DFT results

DFT-PBEsol gives neutral v_O (site 1 of 5) in NbO12Ti5 in C2/m (36-site supercell) an electronic density of states near the Fermi level (within about 0.4 eV) of 0.472 states/eV per atom.

r2SCAN+SOC gives the (100) surface plane of La2Se5Sn in Pbam (4.0 Å thick) (remark: doubtful: it includes the strain energy of another functional's geometry) a surface energy of 0.45 J/m^2.

DFT (r2SCAN) gives the (110) surface plane of AsBiGa2 in I-42d (10.6 Å thick) an average nearest-neighbour interatomic distance of 2.520 Å, a film thickness measured between the outermost atomic centers of 9.142 Å and a minimum distance between any two atoms of 2.417 Å.

vdW-DF3-opt1 gives Mg_Ti in 1T-titanium(IV) selenide in P-3m1 (on 1 of 9 sublattice sites) an electronic density of states near the Fermi level (within about 0.4 eV) of 0.298 states/eV per atom.

DFT-PBEsol predicts that Gd2O7V2 in P-1 (remark: not the ground state) has a calculated largest eigenvalue gap in the neighborhood of the Fermi level of 2.732 eV and a calculated HOMO-LUMO gap of 0.000 eV.

hybrid DFT (HSE06) gives Cu substituting for Zn in chalcopyrite ZnSnP2 in I-42d (1 in 8) (remark: doubtful: it includes the strain energy of another functional's geometry) an energy of substitution of 1.34 eV.

hybrid DFT (HSE06) gives Cl_S (site 4 of 6) in Cd2HgS6Zn3 in Pm (doped with 16.7% chlorine) a calculated largest eigenvalue gap in the neighborhood of the Fermi level of 1.290 eV and a calculated HOMO-LUMO gap of 0.000 eV.

DFT-PBEsol gives the (100) surface plane of FePt2V in Pmmn (6.4 Å thick) (remark: doubtful) an electronic density of states near the Fermi level (within about 0.2 eV) of 0.948 states/eV per atom, a near-EF spin polarization of -52.50 % and a highest spin magnetic moment among all atomic sites of 2.861 Bohr magnetons.